Calculated properties

| crystal | symmetry | case | functional | result |
|---|---|---|---|---|
| hexagonal delafossite YCuO2 | - | temperature: 300 | Boltzmann equation in r2SCAN | r2SCAN BTE lattice thermal conductivity at 300 K, averaged over x, y and z 21.96 W/(m·K); κ_lat along the lowest-conductivity axis (T = 300 K, r²SCAN) 19.64 W/(m·K); ratio of the largest to the smallest principal lattice thermal conductivity at 300 K calculated with r2SCAN 1.4; mean fractional phonon linewidth ⟨Γ/ω⟩ at T = 300 K from r²SCAN 1.7 %; proportion of κ_L due to wave-like phonon tunnelling at 300 K (Boltzmann equation, r2SCAN) 1 % |
| monoclinic NbS2Cl2 | C2/m, No. 12 | temperature: 300 | Boltzmann equation in r2SCAN+rVV10 | r2SCAN BTE lattice thermal conductivity at 300 K, averaged over x, y and z 7.25 W/(m·K) |
| monoclinic Rb3CuTiS4 | C2, No. 5 | temperature: 300 | Boltzmann equation in r2SCAN | r2SCAN BTE lattice thermal conductivity at 300 K, averaged over x, y and z 0.49 W/(m·K) |
| tetragonal HoPS4 | I41/acd, No. 142 | temperature: 300 | Boltzmann equation in r2SCAN+rVV10 | r2SCAN BTE lattice thermal conductivity at 300 K, averaged over x, y and z 1.61 W/(m·K); lattice contribution to the thermal conductivity along the least conducting axis at 300 K, calculated by solving the BTE with the r²SCAN functional 1.53 W/(m·K); r2SCAN Boltzmann-transport lattice thermal conductivity anisotropy (highest/lowest direction) at 300 K 1.15; mode-averaged phonon linewidth normalized by frequency at 300 K in r2SCAN with van der Waals corrections 3.1 %; coherence fraction κ_C/(κ_P + κ_C) at 300 K in vdW-corrected r2SCAN 18 % |